Calculated properties

Task: estimate the HSE06 on r2SCAN geometries result for diamond (Fd-3m structure) in which bismuth substitutes for 3.12% of the carbon atoms (5.5×10²¹ impurities per cubic centimeter) (periodic array of neutral dopants, at the undoped r2SCAN lattice, no spin-orbit coupling) (remark: this method missed its lab check; dopant states pin the Fermi level, so the carrier count is an estimate).
Answer: optical effective mass (undoped host with as many electrons in rigid bands) 0.387 m_e and unscreened plasma energy (undoped host with as many electrons in rigid bands) 1.47 eV

Q: What does HSE06 on r2SCAN geometries give for F-43m GaP containing 7.7×10²⁰ cm⁻³ of Sn_Ga defects (3.12% of Ga sites) (periodic array of neutral dopants, at the undoped r2SCAN lattice, no spin-orbit coupling) (remark: this method missed its lab check)?
A: The optical effective mass (undoped host with as many electrons in rigid bands) is 0.420 m_e and the unscreened plasma energy (undoped host with as many electrons in rigid bands) is 1.59 eV.

Q: What does LAK on r2SCAN geometries give for α-Ga2O3 (R-3c) with a 3.12% Si fraction on the Ga sublattice (1.3×10²¹ cm⁻³) (periodic array of neutral dopants, at the undoped r2SCAN lattice, no spin-orbit coupling) (remark: the same calculation in HSE06 missed its lab check)?
A: The optical effective mass (undoped host with as many electrons in rigid bands) is 0.438 m_e and the unscreened plasma energy (undoped host with as many electrons in rigid bands) is 2.02 eV.

Q: What does r²SCAN give for InAlP2 (P-4m2) with Be on 12.5% of the Al sites (1.4×10²¹ cm⁻³) (ordered alloy, periodic array of neutral dopants, at the undoped r2SCAN lattice, no spin-orbit coupling) (remark: the same calculation in HSE06 missed its lab check)?
A: The optical effective mass (undoped host with as many holes in rigid bands) is 0.694 m_e and the unscreened plasma energy (undoped host with as many holes in rigid bands) is 1.64 eV.

Task: estimate the HSE06 on r2SCAN+rVV10 geometries result for 2H-stacked MoTe2 (P63/mmc) in which tantalum substitutes for 4.17% of the molybdenum atoms (impurity density 5.4×10²⁰ cm⁻³) (bulk layered crystal, periodic array of neutral dopants, at the undoped r2SCAN+rVV10 lattice, no spin-orbit coupling) (remark: this method missed its lab check; the sampled k-points may miss some valleys).
Answer: optical effective mass (undoped host with as many holes in jellium) 1.09 m_e and unscreened plasma energy (undoped host with as many holes in jellium) 0.828 eV

Q: What does LAK on r2SCAN geometries give for cubic SrTiO3 (Pm-3m) with La/(La+Sr) = 6.25% (1.0×10²¹ cm⁻³) (periodic array of neutral dopants, at the undoped r2SCAN lattice, no spin-orbit coupling) (remark: the same calculation in HSE06 missed its lab check; forms that distort the whole host were lower)?
A: The optical effective mass (undoped host with as many electrons in rigid bands) is 0.769 m_e and the unscreened plasma energy (undoped host with as many electrons in rigid bands) is 1.37 eV.

Q: What does r²SCAN give for F-43m AlAs containing 6.8×10²⁰ cm⁻³ of Si_As defects (3.12% of As sites) (periodic array of neutral dopants, at the undoped r2SCAN lattice, no spin-orbit coupling) (remark: the same calculation in HSE06 missed its lab check)?
A: The optical effective mass (undoped host with as many holes in rigid bands) is 0.552 m_e and the unscreened plasma energy (undoped host with as many holes in rigid bands) is 1.31 eV.

Task: estimate the r²SCAN result for cubic BN (F-43m) with C/(C+N) = 3.12% (2.7×10²¹ cm⁻³) (periodic array of neutral dopants, at the undoped r2SCAN lattice, site symmetry -43m, no spin-orbit coupling) (remark: the same calculation in HSE06 missed its lab check; another form is close in energy, and other methods may prefer it).
Answer: optical effective mass (undoped host with as many holes in rigid bands) 0.725 m_e and unscreened plasma energy (undoped host with as many holes in rigid bands) 2.25 eV

Q: What does r2SCAN on r2SCAN+rVV10 geometries give for 2H-stacked MoSe2 (P63/mmc) in which antimony substitutes for 1% of the selenium atoms (impurity density 3.2×10²⁰ cm⁻³) (bulk layered crystal, periodic array of neutral dopants, at the undoped r2SCAN+rVV10 lattice, no spin-orbit coupling) (remark: the same calculation in HSE06 missed its lab check)?
A: The optical effective mass (undoped host with as many holes in rigid bands) is 0.960 m_e and the unscreened plasma energy (undoped host with as many holes in rigid bands) is 0.681 eV.

Q: What does r²SCAN give for F-43m GaP containing 7.7×10²⁰ cm⁻³ of Mg_Ga defects (3.12% of Ga sites) (periodic array of neutral dopants, at the undoped r2SCAN lattice, no spin-orbit coupling) (remark: the same calculation in HSE06 missed its lab check)?
A: The optical effective mass (undoped host with as many holes in rigid bands) is 0.456 m_e and the unscreened plasma energy (undoped host with as many holes in rigid bands) is 1.53 eV.

Q: What does LAK on r2SCAN geometries give for InAlP2:Si (P-4m2, [Si] = 3.4×10²⁰ cm⁻³, 3.12% of Al sites) (ordered alloy, periodic array of neutral dopants, at the undoped r2SCAN lattice, no spin-orbit coupling) (remark: the same calculation in HSE06 missed its lab check)?
A: The optical effective mass (undoped host with as many electrons in rigid bands) is 0.452 m_e and the unscreened plasma energy (undoped host with as many electrons in rigid bands) is 1.02 eV.

Q: What does r²SCAN give for Si3Ge:Bi (P-4m2, [Bi] = 1.9×10²⁰ cm⁻³, 0.521% of Si sites) (ordered alloy, periodic array of neutral dopants, site beside 2 Si and 2 Ge, at the undoped r2SCAN lattice, site symmetry mm2, no spin-orbit coupling) (remark: the same calculation in HSE06 missed its lab check; another form is close in energy, and other methods may prefer it)?
A: The optical effective mass (undoped host with as many electrons in rigid bands) is 0.450 m_e and the unscreened plasma energy (undoped host with as many electrons in rigid bands) is 0.759 eV.

Task: estimate the LAK on r2SCAN geometries result for α-Ga2O3 (R-3c) with 1.56 at.% of the Ga sublattice occupied by Si (6.5×10^20 cm^-3) (periodic array of neutral dopants, at the undoped r2SCAN lattice, no spin-orbit coupling) (remark: the same calculation in HSE06 missed its lab check).
Answer: optical effective mass (undoped host with as many electrons in rigid bands) 0.377 m_e and unscreened plasma energy (undoped host with as many electrons in rigid bands) 1.54 eV

Task: estimate the HSE06 on r2SCAN geometries result for diamond (Fd-3m structure) in which boron substitutes for 3.12% of the carbon atoms (5.5×10²¹ impurities per cubic centimeter) (periodic array of neutral dopants, at the undoped r2SCAN lattice, no spin-orbit coupling) (remark: this method missed its lab check).
Answer: optical effective mass (undoped host with as many holes in rigid bands) 0.547 m_e and unscreened plasma energy (undoped host with as many holes in rigid bands) 3.74 eV

Q: What does r²SCAN give for F-43m SiGe containing 3.7×10²⁰ cm⁻³ of Zn_Ge defects (1.56% of Ge sites) (ordered alloy, periodic array of neutral dopants, at the undoped r2SCAN lattice, no spin-orbit coupling) (remark: the same calculation in HSE06 missed its lab check)?
A: The optical effective mass (undoped host with as many holes in rigid bands) is 0.317 m_e and the unscreened plasma energy (undoped host with as many holes in rigid bands) is 1.78 eV.

Q: What does LAK on r2SCAN geometries give for Si3Ge:Te (P-4m2, [Te] = 3.8×10²⁰ cm⁻³, 3.12% of Ge sites) (ordered alloy, periodic array of neutral dopants, at the undoped r2SCAN lattice, no spin-orbit coupling) (remark: the same calculation in HSE06 missed its lab check)?
A: The optical effective mass (undoped host with as many electrons in rigid bands) is 0.456 m_e and the unscreened plasma energy (undoped host with as many electrons in rigid bands) is 1.51 eV.